First-principles data

r²SCAN+rVV10 predicts that Pd substituting for As (PdAs) in arsenic(III) selenide (C2/m) (4i Wyckoff site, 3 Se neighbours, mean distance 2.47 Å) has a distance from the Pd atom to its nearest neighbour, As (charge -3) of 2.37 Å and a displacement of the Pd atom from the lattice site (charge -3) of 0.94 Å.